Simulation summary

compound  space group  case  method  calculated band gap [eV]
trigonal InBNP  P3m1, #156  -  DFT-HSE06  0.72
tetragonal Be₃ZnO₄  I4̄2m, #121  biaxially strained by +1.5% in the (001) plane, cell otherwise fixed  DFT-PBE  4.31
orthorhombic LaPb₂TaO₆  Amm2, #38  -  r2SCAN+rVV10  2.73
Na2CO3  C2/m  +3.6% biaxial strain in the (100) plane  revPBE+D3(BJ)  4.18